| Compound | Symmetry | Method | Result |
|---|---|---|---|
| Tl3YI6 | R3 | DFT-HSE06 | theoretical min. direct gap 3.71 eV |
| Cs3TaO4 | I-42m | DFT-HSE06 | theoretical min. direct gap 4.89 eV |
| Y4GeTe4 | P-3m1 | DFT-HSE06 | theoretical min. direct gap 0.95 eV |
| Ba2TiPoO6 | R3 | DFT-HSE06 | theoretical min. direct gap 3.06 eV; mass per unit volume 6.90 g/cm³; decomposition energy (negative if stable) 48 meV atom⁻¹ |
| CuMnO(PO4) | C2/c | DFT-r2SCAN | theoretical min. direct gap 0.20 eV |
| Rb2NiC2 | P-3m1 | DFT-HSE06 | theoretical min. direct gap 1.30 eV |
| Sr(OH)2 | Pnma | DFT-HSE06 | theoretical min. direct gap 6.17 eV |
| Mg2MnWO6 | R3 | DFT-HSE06 | theoretical min. direct gap 3.43 eV; mass per unit volume 5.86 g/cm³ |
| CoMnF4 | Cmmm | r2SCAN+U | theoretical min. direct gap 3.30 eV |
| CaSnF4 | P4/nmm | HSE06+D3 | theoretical min. direct gap 4.52 eV; mass per unit volume 4.48 g/cm³; decomposition energy (negative if stable) 107 meV atom⁻¹ |
| Na2PbSnO4 | P2/c | DFT-HSE06 | theoretical min. direct gap 3.32 eV |
| LiBeN | I-4 | DFT-HSE06 | theoretical min. direct gap 4.49 eV |